Computed values

Task: estimate the RPBE//rev-vdW-DF2 result for the step in which adsorbed CH2C(CH)O and adsorbed O react to give adsorbed CH2C(C)O and adsorbed OH on Ru(0001) (remark: not checked against measurements).
Answer: ΔE of reaction with adsorbates at infinite separation 0.45 eV

Q: What does rev-vdW-DF2 give for the step in which adsorbed MoOCl4 and adsorbed B react to give adsorbed MoOCl3 and adsorbed BCl on Mo(321) (remark: this method puts whole depositions too far uphill)?
A: The ΔE of reaction with adsorbates at infinite separation is -0.86 eV.